HInO<sub>2</sub> (space group Pmn2<sub>1</sub>) by PBE (remark: doubtful) => minimum distance from H to its nearest neighbors 1.042 Å, first-shell H bond distance (max.) 1.042 Å
H<sub>4</sub>K<sub>2</sub>Na<sub>2</sub>S<sub>3</sub>Se (space group Cm) by r2SCAN => minimum distance from H to its nearest neighbors 1.344 Å, first-shell H bond distance (max.) 1.468 Å
HILi<sub>6</sub>S<sub>2</sub> (space group C2) by PBEsol => minimum distance from H to its nearest neighbors 1.838 Å, first-shell H bond distance (max.) 1.856 Å